compound	space group	system	method	strain energy per atom [meV/atom]	applied uniaxial stress (σ > 0 for tension) [GPa]
Hf2TiS5Se	Cm	+3% axial strain in the [100] direction	r2SCAN+D3(BJ)	1.584	0.720